We ran rev-vdW-DF2 on the band of the antisymmetric N-C stretch of CH3 bonded to N (the highest in wavenumber of 3 such; one mode per cell) at the reacting site after the step Hf-O-H* + SiH(NMe2)3 → Hf-O-SiH(NMe2)2* + HNMe2 (earlier: HfCl4 binds at O-H and loses Cl as HCl, then H2O replaces the grafted group's Cl with OH, releasing HCl (three times)) on hydroxylated (101) face of α-cristobalite SiO2 with 4.9 OH nm⁻² present as single silanols (1.6 nm² cell) (remark: not checked against measurements; the product may have lower forms) and found that its infrared intensity (per cell, field normal to the surface) is 59 km/mol.